Calculated properties

crystal; symmetry; theory; remark; formation energy [eV/atom]; observed
La4Pd3O8; I4/mmm, #139; r²SCAN; -; -2.53; -
Ga3SbTe2; P-3m1, #164; HSE; doubtful: it includes the strain energy of another functional's geometry; -0.15; -
Sc2SnN3; Immm, #71; r²SCAN+SOC; -; -1.17; -
SrMg3Ga; Cmcm; optB86b-vdW; doubtful: it includes the strain energy of another functional's geometry; -0.17; -
Zn2Mn2S3Te; Pm; GGA-PBEsol; -; -0.40; -
Li2ThGeSe4; P2/m, #10; r²SCAN+SOC; -; -1.31; -
HfMo3N4; Pm-3m; SOGGA; -; -0.71; -
gallium arsenate; I41/amd, #141; HSE; doubtful: it includes the strain energy of another functional's geometry; -1.34; GaAsO4 (P3121): formation enthalpy -240.6 kcal/mol (298 K)
Sr2Zn4AlInSi2; C2; HSE; -; -0.31; -
Nb2CSb; R-3m, #166; WC; doubtful: it includes the strain energy of another functional's geometry; -0.46; -
Sn7S2Se2Te3; C2/m; PET-OMAD-S (machine-learned potential); -; -0.37; -
TaZnGaGe; I-4m2, #119; r²SCAN; -; -0.06; -
TaCoSi; F-43m, #216; GGA-PBEsol; -; -0.69; -
HfAg2; P6/mmm, #191; optB86b-vdW; -; -0.03; -
indium sulfide bromide; C2/m, #12; r²SCAN+D3(BJ); -; -0.98; -
Pt2Zn2Ge; P-3m1; HSE; doubtful: it includes the strain energy of another functional's geometry; -0.50; -
BaZnGe; P63/mmc, #194; BEEF-vdW; -; -0.53; -
Ta6VCr2Co3; Immm, #71; optB86b-vdW; doubtful: it includes the strain energy of another functional's geometry; -0.10; -
TaCo2P2; P-3m1, #164; MACE-MPA-0 (machine-learned potential); -; -0.63; -
KSnSeS2; P1, #1; LDA; -; -0.72; -
Pt2CuZn; Pmmm, #47; TM; -; -0.36; -
CoCuNi2; P2/m, #10; r²SCAN; -; 0.06; -
Sn2Ge3Se2TeS2; Cm, #8; PET-OMat-S (machine-learned potential); -; -0.25; -
Ba3SSe2; Immm, #71; GGA-PBEsol; -; -2.10; -
AgRhPbS4; Imma, #74; PET-OMAD-S (machine-learned potential); -; -0.31; -
TiVCr4; F-43m; RPA@r²SCAN; -; -0.04; -
TiSn3S6Te2; P3m1, #156; HSE06+D3(BJ); -; -0.67; -
MgZnSiS4; Imma; r²SCAN; -; -0.93; -
Hf2ZnGa3; R-3m; GGA-PBEsol; -; -0.44; -
HgCd3Se2Te2; Cmm2, #35; GGA-PBEsol; -; -0.38; -
InAl3P2SbAs; Amm2; PET-MAD-S 1.6 (machine-learned potential); -; -0.44; -
ScPtGa; P-6m2, #187; LDA; -; -1.02; -